Computed values

Task: estimate the r²SCAN result for O vacancy decorated with 2 F atoms near the amorphous Al2O3/amorphous SiO2 interface (at a depth of 0.6 Å in amorphous Al2O3 from interface 1) (remark: one site in one model; a lower structure may be missing; not checked against measurements).
Answer: dissociation energy into 2 separate interstitial F atoms 4.7 Å into amorphous SiO2 (positive if bound), Fermi level at the valence band maximum of amorphous Al2O3 6.10 eV